With optB88-vdW//rev-vdW-DF2, we obtain for SiH3Cl adsorbed on Ni/Si-terminated NiSi(111) precovered with 8.6 CO per nm² (1.16 nm² cell) (remark: the same calculation in rev-vdW-DF2 missed its lab check on clean surfaces; the surface itself rearranges) a surface binding energy of the adsorbate, Eb (negative if bound) of -0.53 eV and an adsorption energy penalty vs. the clean surface (positive = weaker binding) of -0.12 eV.
With HISS, we obtain for the point defect C_O in hafnium zirconate (Pc) (O site, CN = 2 Hf + 2 Zr, ⟨d⟩ = 2.19 Å, M = 0 μB (q = +4) and 1 μB (q = +3), metastable geometry for q = +4) (remark: it has rearranged away from the named sites; such barriers missed their lab check, and real ones can be far lower) a Marcus-theory energy barrier to electron capture, initial charge +4 of 0.53 eV.
With HISS, we obtain for the point defect Al_As in aluminium arsenide (net magnetization 2 μB (q = +2), 3 μB (q = +1)) (remark: one charge is never the lowest (negative U)) a ΔQ (+2/+1) of 3.75 amu^½ Å and a largest single-atom relaxation between charge states +2 and +1 of 0.59 Å.
Calculations on Al(Me-amd)Cl2 on RhAl(110), mixed Al/Rh termination (Me-amd: N,N'-dimethylacetamidinate) with r2SCAN+rVV10//rev-vdW-DF2 (remark: the same calculation in rev-vdW-DF2 missed its lab check on binding energies) yield a harmonic Gibbs free energy of adsorption at 10 Pa and 300 °C of -0.12 eV and a harmonic Gibbs free energy of adsorption at 10 Pa and 400 °C of 0.21 eV.
With transition-state theory on HSE06-D3(BJ)//r2SCAN+rVV10, we obtain for the ligand transfer F* + SOCl2 → Cl* + SOFCl, which hands Cl to a top In atom (originally bonded to 3 O and 3 F) on fluorine-terminated bixbyite-type In2O3(111) with a F surface density of 3.4 nm⁻² (surface unit cell of 1.78 nm²) (remark: r2SCAN+rVV10 missed its lab check on barriers; a higher saddle may lie on the way; the barrier may be largely the molecule's release from another site; the products lie above the transition state; the reagent may bind far more strongly at the surface's O) a log10 of the rate constant (s⁻¹) from the adsorbed state at 150 °C of -3.7, a log10 of the rate constant (s⁻¹) from the adsorbed state at 250 °C of -0.6 and a log10 of the rate constant (s⁻¹) from the adsorbed state at 350 °C of 1.5.
Calculations on O_N at the perfect basal screw dislocation in aluminium nitride (P63mc) (Burgers vector 1/3⟨11-20⟩, line along ⟨11-20⟩, core structure: shuffle set, in the middle of a six-membered ring, one defect per 12.4 Å of line) with DFT-r2SCAN yield a nearest-neighbor distance of O at the dislocation core, charge state +1 of 1.78 Å, a Löwdin charge on O at the dislocation core in charge state +1 of -0.81 e, a core-centre distance of the minimum-energy site, charge +1 of 1.7 Å and an excess Voronoi volume, in the undecorated dislocation core, of the lowest-energy site for defect charge +1 of 3.4 %.
Calculations on the gas-phase adduct of RuH2(PF3)3 with HI preceding oxidative addition to form RuH3I(PF3)3 (singlet state) with r2SCAN-D4//ωB97X-D3(BJ) (remark: not checked against measurements) yield an enthalpy relative to the separated reactants at 298 K of -84.1 kJ/mol.
Calculations on one H atom captured in an O vacancy in a-InHfZnO_x (In:Hf:Zn = 3:1:2) (0 charge state, H–Zn and H–In bond lengths 1.57 and 1.92 Å, shortest H···O distance 2.30 Å) with DFT-r2SCAN (remark: a learned potential made the glass) yield a QB(H) of -0.42 e.
Calculations on an O atom (bonded to 1 Ga and 3 Zn at 1.87 to 2.21 Å) in a-GaZnO (Ga:Zn = 1:2) (melt-quench model no. 3, without defects) with HSE06 on r2SCAN geometries (remark: such values missed their lab check; a learned potential made the glass) yield a C_Q (e²qQ/h) of ¹⁷O of 5.85 MHz.
Calculations on (001)-oriented polar orthorhombic Hf0.5Zr0.5O2 (space group Pca2_1) between short-circuited titanium-terminated TiN(111) electrodes (single-domain ordered alloy with 8 cation layers, abrupt contacts to rock-salt TiN strained to the film's lattice, zero of polarization at cubic fluorite, polarized toward the top contact, where 1/6 O is added per outermost cation) with PBEsol on r2SCAN+rVV10 geometries (remark: not checked against measurements; sensitive to spin) yield an E⊥ in the film (normal to the film plane, negative if opposing P) of -1.0 MV/cm.
With RPBE on rescaled PBEsol geometries, we obtain for the [0001]-oriented step edge on the (10-10) face of cobalt metal (P63/mmc) (vicinal surface: (6-1-50), unreconstructed, step height: one layer, terrace width: 13.5 Å, terrace termination: short d12, edge termination: lowest PBEsol energy, min. CN: 7 (Co)) (remark: the same calculation in r2SCAN+rVV10 missed its lab check) a step formation energy E_step per unit cell along the step of 486 meV and a step line energy of 119.4 meV/Å.
Calculations on an ordered monolayer of the amine C18H39N (R-NH2 → RNH2*, R = octadecyl) on bare Ni(111) (3.85 molecules per nm², 1 per cell) with rev-vdW-DF2 (remark: this kind of calculation missed its lab check; such changes were mostly too negative) yield a work function shift ΔΦ on coating of -2.80 eV.